SrZn3Ga in I4mm, neutral Sr vacancy, 25-atom cell, from the pure elements by HSE06 hybrid DFT (remark: doubtful: it includes the strain energy of another functional's geometry) => E_f 3.02 eV
tetragonal KTlSe2(100) surface in I4/mcm, no. 140, 12.0 Å thin film by DFT-LDA => theoretical direct band gap 1.298 eV